Calculations on tetragonal Ga2AgAsTe2 in I-4m2, tetragonal with r2SCAN+SOC yield a formation enthalpy of -0.34 eV atom⁻¹. Calculations on ScIn2AlN4 in C2/m with r2SCAN meta-GGA yield a formation enthalpy of -0.75 eV atom⁻¹. With r2SCAN meta-GGA, we obtain for monoclinic PbMgSr2S4 in P2/m, monoclinic a formation enthalpy of -1.75 eV atom⁻¹. Calculations on tetragonal Mo2ZrN3 in P4/mmm, tetragonal with PET-OMat-S (machine-learned potential) yield a formation enthalpy of -0.68 eV atom⁻¹. Calculations on tetragonal Al2IrCu3Ta2 in P4mm, tetragonal with HSE06 hybrid DFT (remark: doubtful: it includes the strain energy of another functional's geometry) yield a formation enthalpy of -0.32 eV atom⁻¹. Calculations on tetragonal TaBaNO2 in P4mm, tetragonal with MS0 yield a formation enthalpy of -2.47 eV atom⁻¹. Calculations on trigonal WTiP2 in P-3m1, trigonal with PBEsol+SOC yield a formation enthalpy of -0.84 eV atom⁻¹. With r2SCAN meta-GGA, we obtain for hexagonal PdMoGe in P-62m, hexagonal a formation enthalpy of -0.09 eV atom⁻¹. Calculations on triclinic As3P in P-1, triclinic with r2SCAN+D3(BJ) yield a formation enthalpy of 0.02 eV atom⁻¹. Calculations on Au2AgIn in I-4m2 with HSE06 hybrid DFT (remark: doubtful: it includes the strain energy of another functional's geometry) yield a formation enthalpy of -0.16 eV atom⁻¹. With r2SCAN meta-GGA, we obtain for orthorhombic Co2Zn3Y in Cmmm, orthorhombic a formation enthalpy of -0.21 eV atom⁻¹. With SevenNet-l3i5 (machine-learned potential), we obtain for rhombohedral Sn4NiCu in R-3m, rhombohedral a formation enthalpy of -0.08 eV atom⁻¹. Calculations on cubic BiRhYLi in F-43m, cubic with PET-MAD-S 1.6 (machine-learned potential) yield a formation enthalpy of -0.71 eV atom⁻¹. With optB86b-vdW, we obtain for orthorhombic W2TiC2 in Immm, orthorhombic a formation enthalpy of -0.35 eV atom⁻¹. Calculations on tetragonal Sc4YLa3Sb4 in I4mm, tetragonal with SevenNet-l3i5 (machine-learned potential) yield a formation enthalpy of -0.90 eV atom⁻¹. Calculations on rhombohedral Ga5As3Sb2 in R3m, rhombohedral with DFT (PBEsol) yield a formation enthalpy of -0.20 eV atom⁻¹.